crystal	system	method	remark	quadrupole coupling C_Q of ⁶⁷Zn [MHz]
InGaZnO$_4$ in a low-density amorphous state at 5.24 g/cm³	Zn atom (bonded to 4 O; 3.20 Å from the defect) at an O vacancy holding one H (charge +1; as H on metal; the missing O was bonded to 1 In, 1 Ga and 1 Zn; nearest metals Zn at 1.8 Å, In at 2.0 Å, Ga at 2.8 Å, Zn at 3.0 Å and Zn at 3.3 Å)	LAK on r2SCAN geometries	such values missed their lab check; a learned potential made the glass; the structure isn't a minimum in HSE06	21.5